Simulation summary

Ge₃LaPt (100) surface (No. 10), 12.7 Å slab / rev-vdW-DF2 / WF 3.93 eV
NaCd4P3 (R-3m), (11-20) surface, 10.8 Å film / sX-LDA / ionization potential (IP) 4.96 eV
CaGa₄ (No. 2), neutral Ga vacancy (site 2 of 2), 25-atom supercell / HSE06 / density of states N(E) averaged over approximately E_F ± 0.4 eV 0.267 states/eV per atom
Al₂AsInP₂ (No. 8), neutral Al vacancy (next to 2 As and 2 P), 36-atom supercell / r²SCAN / total magnetic moment per cell 2.999 Bohr magnetons / maximum local spin moment 0.403 Bohr magnetons
pyrite-type GeN₂, P-for-Ge substitution, on 1 of 8 sublattice sites / HSE06 / computed widest gap in the density of states around E_F 2.311 eV / computed HOMO-LUMO gap 0.000 eV
Ni₂ScTi (110) surface (No. 123), 6.4 Å slab / r²SCAN / density of states N(E) averaged over approximately E_F ± 0.2 eV 0.704 states/eV per atom
Al₇Ni (No. 225) / HSE06 / density of states N(E) averaged over approximately E_F ± 0.4 eV 0.353 states/eV per atom
Ba₃Bi₄In₂ (No. 12) / PET-OMAD-S (machine-learned potential) / B_0 24 GPa